| Compound | Method | Remark | Surface reaction energy ΔE, each adsorbate in its own cell [eV] |
|---|---|---|---|
| NH3_ads → NH2_ads + H_ads on aluminum-terminated Ni2Al3(10-11) | optB88-vdW//rev-vdW-DF2 | not checked against measurements | -1.04 |